Simulation summary

rhombohedral Fe₄Ni intermetallic (R-3m, #166) by r2SCAN => crystal density 8.04 g/cm³, E_hull (compound itself excluded from the hull) 22 meV atom⁻¹, energy of cohesion 4.70 eV atom⁻¹, DOS(EF) 0.60 per eV per atom
triclinic Hf₁₅MoO₃₂ (hafnium molybdenum oxide) (P1, #1) by r2SCAN => crystal density 9.90 g/cm³, E_hull (compound itself excluded from the hull) 15 meV atom⁻¹, energy of cohesion 7.68 eV atom⁻¹
tetragonal Ti₂NbMo₂ intermetallic (I4/mmm, #139) by r2SCAN => crystal density 7.64 g/cm³, E_hull (compound itself excluded from the hull) 42 meV atom⁻¹, energy of cohesion 5.46 eV atom⁻¹, DOS(EF) 0.90 per eV per atom
monoclinic Ag₆ZnIn₃ intermetallic (P2₁/m, #11) by r2SCAN => crystal density 9.45 g/cm³, E_hull (compound itself excluded from the hull) 27 meV atom⁻¹, energy of cohesion 2.62 eV atom⁻¹, DOS(EF) 0.26 per eV per atom